Computed values

NbTeF2 (P4/mmm, #123) by WC → lowest optical phonon at the zone centre (negative if imaginary) 71.15 cm⁻¹
Cu3Ag2Se4 (P-43m, #215), +0.8% biaxial strain in the (001) plane by SevenNet-l3i5 (machine-learned potential) → volume 22.2 Å³ per atom
PtSSe (P3m1, #156), P3m1 order with 25% unlike pairs by LDA → computed band gap 0.00 eV
CdZnO2 (P3m1), +4.5% biaxial strain in the (0001) plane, other dimensions held by GGA-PBEsol → computed band gap 0.00 eV
Cd2YSi2 (P-3m1, #164) by PET-OMat-S (machine-learned potential) → shear modulus (Hill average) 29.78 GPa, Young's modulus (Hill average) 77.59 GPa, elastic constant C11 121.1 GPa, elastic constant C12 42.56 GPa, elastic constant C13 41.09 GPa, elastic constant C33 101.1 GPa
ZnS (P63mc, #186), +1.6% biaxial strain in the (0001) plane by PET-MAD-S 1.6+D3(BJ) (machine-learned potential) → energy relative to the unstrained cell 4.745 meV/atom, mean in-plane stress, positive in tension 2.420 GPa
Cd2P2O7 (C2/m, #12) by HSE06 → computed smallest direct gap 5.222 eV
Y2O3 (P6/mmm, #191), started as P321 by SevenNet-0 (machine-learned potential) → energy relative to the P-3m1 structure 168.3 meV/atom